At the r²SCAN level, SbSe3 [P4/mmm, no. 123] ([001], [100] shear strain component = +1.8%) (remark: doubtful) shows a mean Fermi velocity of 10.80 10⁵ m/s.

According to WC, B2 CoFe [Pm-3m] (remark: doubtful) has a mean Fermi velocity of 3.445 10⁵ m/s.

At the GGA-PBE level, 4H-Ag [P63/mmc] (+4.5% shear strain between [0001] and [11-20]) shows a mean Fermi velocity of 13.07 10⁵ m/s, an energy relative to the unstrained cell of 2.083 meV/atom and a shear stress of 0.882 GPa.

At the GGA-PBE level, ZnBC [P-6m2] (remark: doubtful) shows a mean Fermi velocity of 8.447 10⁵ m/s.